When tetragonal CGe₂Sn₃ (space group I4̄m2, tetragonal) is calculated with MACE-MPA-0 (machine-learned potential), the lowest optical phonon at the zone centre (negative if imaginary) is 55.10 cm⁻¹.
We ran WC on hexagonal CaCdSn (space group P6₃mc, hexagonal) (same cell size and shape as SrCdSn) and found that its lowest optical phonon at the zone centre (negative if imaginary) is 64.46 cm⁻¹.
We ran DFT (r2SCAN) on Sr2AlNbO6 (space group I4/m) (remark: doubtful) and found that its lowest optical phonon at the zone centre (negative if imaginary) is 43.63 cm⁻¹, its mean electronic relative permittivity is 4.237 and its long-wavelength refractive index (mean over directions) is 2.058.
When cubic RhTi₃ (space group Pm3̄m, cubic) is calculated with DFT-PBEsol (remark: doubtful), the lowest optical phonon at the zone centre (negative if imaginary) is 50.87 cm⁻¹.
When orthorhombic AgHfInSn (space group Pmmm, orthorhombic) is calculated with PET-OMAD-S (machine-learned potential), the lowest optical phonon at the zone centre (negative if imaginary) is 79.36 cm⁻¹.
We ran DFT-PBEsol on monoclinic Ba₃F₃N (space group P2₁/m, monoclinic) and found that its lowest optical phonon at the zone centre (negative if imaginary) is 38.07 cm⁻¹, its mean electronic relative permittivity is 3.892 and its long-wavelength refractive index (mean over directions) is 1.973.
We ran DFT-PBEsol on Y2PdSn (space group Amm2) and found that its lowest optical phonon at the zone centre (negative if imaginary) is 77.69 cm⁻¹, its electron-phonon coupling constant λ is 0.353 and its electrons' mean free path at 300 K is 3.968 nm.
We ran AM05 on tetragonal In₃Ti (space group I4/mmm, tetragonal) and found that its lowest optical phonon at the zone centre (negative if imaginary) is 88.29 cm⁻¹.